{"formula": "Lu2GdNi6Al9", "sg": "#191", "xc": "PBE+U", "calculated band gap on the k-point mesh, which may exceed the true gap (0 if below 0.1 eV) [eV]": 0.00}
{"formula": "Tm2Co7In16", "sg": "#65", "xc": "DFT-PBE", "remark": "4f levels left out", "calculated band gap on the k-point mesh, which may exceed the true gap (0 if below 0.1 eV) [eV]": 0.00}
{"formula": "SrNbNi4O8", "sg": "#83", "xc": "DFT-r2SCAN", "calculated band gap on the k-point mesh, which may exceed the true gap (0 if below 0.1 eV) [eV]": 0.00}
{"formula": "MgGd2PtO6", "sg": "#14", "xc": "PBE+U", "calculated band gap on the k-point mesh, which may exceed the true gap (0 if below 0.1 eV) [eV]": 2.09}
{"formula": "Hf2VSb3", "sg": "#63", "xc": "DFT-PBE", "calculated band gap on the k-point mesh, which may exceed the true gap (0 if below 0.1 eV) [eV]": 0.00}
{"formula": "MnPd2Bi", "sg": "#51", "xc": "DFT-PBE", "calculated band gap on the k-point mesh, which may exceed the true gap (0 if below 0.1 eV) [eV]": 0.00}
{"formula": "Ni2BiGaO5", "sg": "#63", "xc": "PBE+U", "calculated band gap on the k-point mesh, which may exceed the true gap (0 if below 0.1 eV) [eV]": 0.53}
{"formula": "Cu2NiF6", "sg": "P42/mnm", "xc": "PBE+U", "calculated band gap on the k-point mesh, which may exceed the true gap (0 if below 0.1 eV) [eV]": 0.00}
{"formula": "Co4Ga2O7", "sg": "#194", "xc": "DFT-r2SCAN", "calculated band gap on the k-point mesh, which may exceed the true gap (0 if below 0.1 eV) [eV]": 0.37}
{"formula": "K2CuMnF6", "sg": "#99", "xc": "DFT-r2SCAN", "calculated band gap on the k-point mesh, which may exceed the true gap (0 if below 0.1 eV) [eV]": 0.00}
{"formula": "SrFe3Sn6", "sg": "Cmcm", "xc": "DFT-PBE", "calculated band gap on the k-point mesh, which may exceed the true gap (0 if below 0.1 eV) [eV]": 0.00}
{"formula": "CaMn3Ir4O12", "sg": "#204", "xc": "PBE+U", "calculated band gap on the k-point mesh, which may exceed the true gap (0 if below 0.1 eV) [eV]": 0.00}